| crystal | symmetry | functional | remark | E<sub>f</sub> [eV per atom] |
|---|---|---|---|---|
| strontium hafnium tin oxide (Sr<sub>2</sub>HfSnO<sub>6</sub>) | P4/mmm | r2SCAN | doubtful: it includes the strain energy of another functional's geometry | -3.1 |